Computed values

Q: What does DFT (r2SCAN) give for GaScIn<sub>2</sub>N<sub>4</sub> in Cm, no. 8 (+1% biaxial strain parallel to (100))?
A: The lowest optical phonon at the zone centre (negative if imaginary) is 71.91 cm⁻¹.

Task: estimate the DFT-PBEsol result for Heusler ScCo<sub>2</sub>Sn.
Answer: lowest optical phonon at the zone centre (negative if imaginary) 185.9 cm⁻¹